Calculated properties

## Mn2Ag4GaSn (space group R-3m)
DFT (PBE) results
net moment: 1.0 μB per atom

## TiCo (space group Pm-3m)
WC results
density of states within about 0.2 eV of the Fermi level: 1.159 states/eV per atom
mean Fermi velocity: 3.202 10⁵ m/s
spin polarisation near the Fermi level: 9.42 %
largest spin moment on one atom: 0.718 μB

## Li3SnC2 (space group Imm2)
DFT (PBE) results
theoretical band gap: 0.2 eV

## FeCo2Pd (space group P4mm), +1.2% (110) biaxial strain
EAM (force field) results
volume: 12 Å³ per atom